Computed values

| Crystal | Space group | Case | lab value | Theory | Remark | Result |
|---|---|---|---|---|---|---|
| BaRh2Ga2 | Fddd, #70 | - | - | r²SCAN | - | width of the hyperbolic energy window 0.00 eV; chroma C* 8; color coordinate L* 78; red–green coordinate a* -1; b* color value (+ yellow, − blue) 8; total solar absorptance of a smooth, flat surface 47 % |
| Mg6Ag5Tl | Cmmm, #65 | - | - | r²SCAN | - | bulk modulus B 65 GPa |
| Y2PdGe | P2_1/m, #11 | - | - | r²SCAN | - | ΔHf -0.98 eV/atom |
| HfTiN | Cmmm, #65 | - | - | r²SCAN | - | red-green coordinate a* minus yellow-blue coordinate b* -0.9 |
| rhombohedral moly disulfide | - | - | MoS2 (P63/mmc): formation enthalpy -275 kJ/mol (298 K) | HSE06+D3 | - | ΔHf -0.97 eV/atom |
| LiNi3O4 | C2/m, #12 | - | - | Boltzmann equation in r²SCAN+U | without scattering by spins | κL,max/κL,min at 300 K from the r²SCAN+U phonon BTE 1.29; lowest directional κL at 300 K (r2SCAN+U, phonon BTE) 9.32 W/(m·K); κl,avg at T = 300 K from r²SCAN+U 10.76 W/(m·K) |
| Rb2TiTeO6 | Fm-3m, #225 | - | - | HSE06 | - | calculated energy gap 2.71 eV |
| V4CrOs | P3m1, #156 | - | - | r²SCAN | - | atomic volume 12.9 Å³ per atom |
| MgSnN2 | Pna21 | - | - | Boltzmann equation in the hybrid HSE06 | - | off-diagonal fraction κOD/κL at 300 K from phonon Boltzmann transport at the HSE06 level 0.20 %; highest-to-lowest directional ratio of lattice thermal conductivity κl at 300 K obtained by solving the BTE with HSE06 1.09; smallest eigenvalue of the HSE06 κl tensor at 300 K 44.9 W/(m·K); mean relative phonon linewidth at 300 K (BTE, HSE06) 0.36 %; orientationally averaged κph at T = 300 K from the BTE with HSE06 force constants 46.68 W/(m·K) |
| Hg3ZrSe2Br6 | P2_1/c, #14 | - | - | HSE06 | - | calculated energy gap 3.04 eV |
| CaCu10Zn2 | Fmmm, #69 | - | - | linear response in r²SCAN | - | electron-phonon coupling constant λ 0.27 |
| Cu2Mg3O2(AsO4)2 | P-1, #2 | - | - | r²SCAN+U | - | magnetization M 0.00 μ_B/atom |
| CuGa2(SeO3)4 | P2_1/c, #14 | - | - | r²SCAN+U+rVV10 | - | calculated energy gap 2.39 eV |
| Y3GaS6 | Cmc2_1, #36 | - | - | r²SCAN+rVV10 | - | bulk modulus B 72 GPa |
| ZnGaON | Pmc2_1, #26 | - | - | perturbation theory (r²SCAN) | - | electronic relative permittivity εel provided to AMSET 5.1 |
| RaGe7N10 | Pc, #7 | - | - | DD-RSH-CAM with spin-orbit coupling | - | calculated energy gap 4.47 eV |
| Lu3S4 | Cmmm, #65 | - | - | r²SCAN | - | bulk modulus B 75 GPa |
| Sc5GaS4 | I4/m, #87 | - | - | r²SCAN, from the Fermi surface | - | mean plasma energy ħω_p 3.81 eV |
| SmPtSi | I4_1md, #109 | - | - | r²SCAN | - | bulk modulus B 128 GPa |
| CdSnI4 | P2/m, #10 | - | - | HSE06+D3 | - | calculated energy gap 2.25 eV |
| ZrCuCd2 | I4/mmm, #139 | - | - | r²SCAN | - | bulk modulus B 99 GPa |
| CaPrSi3 | Cmcm, #63 | (001) surface plane | - | r²SCAN | - | surface energy 0.75 J/m² |
| KBa4O5 | Immm, #71 | - | - | r²SCAN+rVV10 | - | ΔHf -2.45 eV/atom |
| α-dibismuth trimolybdenum dodecaoxide | - | - | - | HSE06 | - | ε_inf 4.40; lowest optical phonon frequency at Γ 30 1/cm; maximum phonon frequency ω_max at Γ (with NAC) 1029 1/cm |